DFT results

1. Al2Na2TeS3 in #5: r2SCAN+rVV10 shifted to the HSE06 gap RI (long-wavelength limit) 2.11, electronic dielectric constant 4.45, refractive index at a wavelength of 589 nm 2.19, double refraction at long wavelengths 0.092, Δn(589 nm) 0.110, Abbe's number 19
2. ZrCuZn in P63/mmc: DFT-r2SCAN 4d orbital population per Zr atom (occupied states) 3.5, occupied Zr 4d band center relative to the Fermi level -2.09 eV, 3d orbital population per Cu atom (occupied states) 9.7, occupied Cu 3d band center relative to the Fermi level -3.36 eV, 3d orbital population per Zn atom (occupied states) 9.9, occupied Zn 3d band center relative to the Fermi level -7.43 eV
3. ZnPt3Pd6 in #11: DFT-r2SCAN volume per atom 14.8 Å^3/atom
4. Ni2LaBaGe4 in #38: DFT-r2SCAN (remark: metallic, and in good metals electrons carry most of the heat) Pugh's ratio B/G 1.75, speed of sound (longitudinal) 4.56 km/s, sound velocity v_T (shear mode) 2.60 km/s, v_m 2.89 km/s, Debye temperature 315 K, minimum lattice thermal conductivity 0.73 W m-1 K-1
5. Ga4Ir2Ca3 in #12: DFT-r2SCAN unscreened plasma energy of the conduction electrons 3.31 eV, smallest eigenvalue of the unscreened plasma frequency tensor 1.93 eV, lowest volume plasmon energy E_p 13.93 eV, quasi-static Q_LSPR (−ε_1/ε_2) at 633 nm 0.08, solar absorptance α_s (opaque) 45 %, visible light transmittance of a 10 nm film 35 %
6. Pd14CrV in #123: DFT-r2SCAN ΔH_f -0.13 eV/atom
7. TlBBr3 in #14: r2SCAN+rVV10 energy above the convex hull 20 meV/atom, E_coh per atom 3.32 eV/atom, volumetric mass density 5.59 g cm⁻³, ΔE_f with SOC -0.662 eV/atom
8. U3Cu2Se7 in #173: DFT-r2SCAN electron effective mass 7.60 m_e